{"compound": "barium lead tin oxide Ba₂PbSnO₆", "space_group": "C2/m, #12", "method": "GGA-PBEsol", "arithmetic mean of the Voigt and Reuss shear moduli [GPa]": 43.03, "Young's modulus (Voigt–Reuss–Hill average) [GPa]": 116.1, "VRH Poisson's ratio": 0.348, "aggregate compressional wave velocity VP [km s⁻¹]": 4.872, "S-wave velocity of the polycrystalline material [km s⁻¹]": 2.349}
{"compound": "Zr₂CO", "space_group": "Pmma, #51", "method": "r²SCAN", "ρ(300 K) [micro-ohm cm]": 39.4}
{"compound": "calcium zinc silicide CaZnSi", "space_group": "C2/m, #12", "method": "HSE", "density of states within about 0.2 eV of the Fermi energy [states/eV per atom]": 0.201}
{"compound": "GaGe", "space_group": "P4/nmm", "method": "GGA-PBEsol", "mass density [g cm⁻³]": 6.497, "⟨dNN⟩ [Å]": 2.849, "a [Å]": 3.492, "c [Å]": 5.968, "⟨d⟩ from the Ga site to its 13 NNs [Å]": 3.045}
{"compound": "AuSe2", "space_group": "P63/mmc", "method": "r²SCAN", "volume per atom [A^3/atom]": 24.5}
{"compound": "TaVMoRu", "space_group": "F-43m", "method": "HSE", "calculated energy band gap [eV]": 0.00}
{"compound": "SrSbO₂Cl", "space_group": "Cmcm, #63", "method": "HSE06+BSE", "Eb (lowest direct exciton) [eV]": 0.674, "n_BSE(589 nm)": 2.160}
{"compound": "La₂Ir intermetallic", "space_group": "P3̄m1, #164", "method": "SCAN", "density of states within about 0.2 eV of the Fermi energy [states/eV per atom]": 0.677, "mean Fermi velocity ⟨vF⟩ [10⁵ m/s]": 4.613}
{"compound": "ordered HgS₀.₄Se₀.₆", "space_group": "R3m, #160", "method": "BLYP+D3", "volume per atom [A^3/atom]": 27.4}
{"compound": "Rh2Ni3", "space_group": "Immm", "method": "GGA-PBEsol", "remark": "doubtful: two programs disagree under PBEsol", "net spin moment [μB per atom]": 0.30}
{"compound": "KCu2VO4", "space_group": "I-42m", "method": "GGA-PBEsol", "me* [m0]": 0.96}
{"compound": "SrPtGa", "space_group": "P63/mmc", "method": "SevenNet-l3i5 (machine-learned potential)", "E_f [eV per atom]": -0.83}